First-principles data

crystal  case  theory  remark  log10 of the high-pressure-limit rate constant in s⁻¹ at 200 °C  log10 of the high-pressure-limit rate constant in s⁻¹ at 300 °C  log10 of the high-pressure-limit rate constant in s⁻¹ at 400 °C
the gas-phase reaction Si(NMe2)3(NiPr2) → SiH(NMe2)3 + iPrN=CMe2  -  transition-state theory on ωB97M-V//PBE0-D3(BJ)  not checked against measurements  -21.8  -15.8  -11.5
the gas-phase reaction BMe2(StBu) → BMe2(SH) + Me2C=CH2  -  transition-state theory on ωB97M-V//PBE0-D3(BJ)  not checked against measurements  -13.2  -8.4  -5.0
gas-phase reaction InH2(iPr) → InH3 + propene  -  transition-state theory on PBE0-D3(BJ)  not checked against measurements  -2.9  -0.2  1.8
gas-phase reaction GaMe2(NHtBu) → GaMe2(NH2) + Me2C=CH2  -  transition-state theory on ωB97M-V//PBE0-D3(BJ)  not checked against measurements  -18.9  -13.2  -9.2
gas-phase reaction BH2(vinyl) → BH + C2H4  -  transition-state theory on r²SCAN-D4//PBE0-D3(BJ)  not checked against measurements; the saddle lies below the separated products; the program warned about an electronic state  -27.2  -19.6  -14.2
the gas-phase reaction SbH2(OEt) → SbH2(OH) + C2H4  -  transition-state theory on ωB97M-V//PBE0-D3(BJ)  not checked against measurements  -15.0  -10.0  -6.4
gas-phase reaction TeHCl → Te + HCl  -  transition-state theory on ωB97M(2)//PBE0-D3(BJ)  not checked against measurements; the products need a change of spin  -5.4  -2.1  0.2
gas-phase reaction InH2(hmds) → InH + SiMe3(NHSiMe3)  hmds: bis(trimethylsilyl)amido  transition-state theory on CCSD(T)//PBE0-D3(BJ)  not checked against measurements  -7.2  -3.7  -1.1
gas-phase reaction AlH2(OMe) → AlH3 + HCHO  -  transition-state theory on PBE0-D3(BJ)  not checked against measurements; the saddle lies below the separated products  -8.5  -4.1  -1.2
the gas-phase reaction RhHBr2 → RhBr + HBr  -  transition-state theory on r²SCAN-D4//PBE0-D3(BJ)  not checked against measurements; the saddle lies below the separated products; the functionals disagree widely; a ground state's spin is unsure; spin-orbit coupling is treated only roughly; the program warned about an electronic state; the products need a change of spin  -1.4  1.2  3.1
gas-phase reaction In(vinyl)3 → InH(vinyl)2 + C2H2  -  transition-state theory on CCSD(T)//PBE0-D3(BJ)  not checked against measurements  -10.7  -6.2  -3.1
gas-phase reaction SiMe3(StBu) → SiMe3(SH) + Me2C=CH2  -  transition-state theory on r²SCAN-D4//PBE0-D3(BJ)  not checked against measurements  -7.8  -3.9  -1.2
gas-phase reaction AlH2(OEt) → AlH2(OH) + C2H4  -  transition-state theory on ωB97M(2)//PBE0-D3(BJ)  not checked against measurements  -16.6  -11.3  -7.6
the gas-phase reaction Al(iBu)Cl2 → AlHCl2 + Me2C=CH2  -  transition-state theory on PBE0-D3(BJ)  not checked against measurements; the saddle lies below the separated products  -0.5  1.8  3.4
gas-phase reaction InH2(NEtMe) → InH + HNEtMe  -  transition-state theory on r²SCAN-D4//PBE0-D3(BJ)  not checked against measurements  -5.7  -2.3  0.0
gas-phase reaction AlH2Br → AlH + HBr  -  transition-state theory on PBE0-D3(BJ)  not checked against measurements; the saddle lies below the separated products  -15.3  -10.2  -6.6
gas-phase reaction Al(nPr)3 → AlH(nPr)2 + propene  -  transition-state theory on CCSD(T)//PBE0-D3(BJ)  not checked against measurements  -0.1  2.3  4.0
the gas-phase reaction Y(NEtMe)3 → YH(NEtMe)2 + MeN=CHMe  -  transition-state theory on ωB97M-V//PBE0-D3(BJ)  not checked against measurements; the saddle lies below the separated products  1.4  4.7  7.0
gas-phase reaction Ga(NHMe)3 → GaH(NHMe)2 + HN=CH2  -  transition-state theory on CCSD(T)//PBE0-D3(BJ)  not checked against measurements  -9.8  -5.8  -3.0
gas-phase reaction AlH2(NHtBu) → AlH2(NH2) + Me2C=CH2  -  transition-state theory on r²SCAN-D4//PBE0-D3(BJ)  not checked against measurements  -19.5  -13.7  -9.6
the gas-phase reaction Zr(iBu)Cl3 → ZrHCl3 + Me2C=CH2  -  transition-state theory on r²SCAN-D4//PBE0-D3(BJ)  not checked against measurements; the saddle lies below the separated products  2.3  4.2  5.6
the gas-phase reaction InMe2(nPr) → InHMe2 + propene  -  transition-state theory on r²SCAN-D4//PBE0-D3(BJ)  not checked against measurements  -1.5  1.0  2.8
gas-phase reaction RhHI2 → RhI + HI  -  transition-state theory on r²SCAN-D4//PBE0-D3(BJ)  not checked against measurements; the saddle lies below the separated products; a ground state's spin is unsure; spin-orbit coupling is treated only roughly; the program warned about an electronic state; the products need a change of spin  -4.3  -0.7  1.9
gas-phase reaction GaH2(NHtBu) → GaH2(NH2) + Me2C=CH2  -  transition-state theory on CCSD(T)//PBE0-D3(BJ)  not checked against measurements  -20.9  -14.8  -10.6